formula, functional, remark, bulk static ε_zz of the film material (z along the film normal), clamped-ion bulk permittivity of the film material in the film thickness direction
R-3m YOF(0001) on Pm-3m RuAl(111), r2SCAN+rVV10, this method missed its lab check, 11.3, 3.11